Computed values

rev-vdW-DF2//r²SCAN+rVV10 gives the reaction O-H* + Nb(NtBu)(NEt2)3 → O-Nb(NtBu)(NEt2)2* + HNEt2 (first ligand exchange) on α-cristobalite SiO2(101) with 4.9 single silanols per nm² (1.63 nm² cell) (remark: not checked against measurements) an adsorption energy before reaction (negative if bound) of -1.24 eV, a reaction energy (from the separated reactants to the separated products) of -1.44 eV, a reaction energy (from the separated reactants to the separated products, at the best site found) of -1.63 eV, a reaction energy (from the separated reactants to the adsorbed products, before desorption) of -1.75 eV and a desorption energy of the gaseous product of 0.31 eV. rev-vdW-DF2//r²SCAN+rVV10 gives the etch step (*Si)(*SiH)2SiBr + H2O(g) → (*Si)(*SiH)SiBr(OH) + *SiH2 (H2O breaking the Si-Si chain bond) on (110)-oriented silicon in which every top surface atom carries one H atom (1.25 nm² cell) (remark: not checked against measurements) an adsorption energy before reaction (negative if bound) of -0.18 eV and a reaction energy (from the separated reactants to the product) of 0.68 eV. RPBE//r²SCAN+rVV10 gives the etch step (*N)2SiF2 + HF(g) → (*N)SiF3 + *NH (HF breaking the Si-N back bond; once the site has reacted with 1 HF; the site also has a dative bond to *NH2) on β-Si<sub>3</sub>N<sub>4</sub>(0001) slab capped with 6.0 OH/nm² and 6.0 NH/nm² (1.50 nm² cell) (remark: not checked against measurements; the surface is metastable, as it has a lower form) an adsorption energy before reaction (negative if bound) of -0.38 eV and a reaction energy (from the separated reactants to the product) of -0.03 eV. RPBE//r²SCAN+rVV10 predicts that the etch step (*Ge)(*GeH)2Ge• + Cl2(g) → (*Ge)(*GeH)2GeCl + Cl(g) (the dangling bond taking Cl from Cl2) on (110)-oriented germanium in which every top surface atom carries one H atom (1.36 nm² cell) (remark: not checked against measurements; without the halogen atom's spin-orbit coupling) has an adsorption energy before reaction (negative if bound) of 0.05 eV. ωB97M-V//r²SCAN+rVV10 gives the ligand transfer F* + AlCl2(CH3) → Cl* + AlFCl(CH3), which hands Cl to a top Hf atom (originally bonded to 5 F and 3 O) on fluorinated (-111) surface of monoclinic HfO<sub>2</sub> with 18.3 F atoms per nm² (1.31 nm² cell) (remark: not checked against measurements; the starting site has a lower form; the surface is metastable, as it has a lower form) an adsorption energy before reaction (negative if bound) of -1.44 eV and a reaction energy (from the separated reactants to the separated products, in the surface's lowest form found) of 0.14 eV.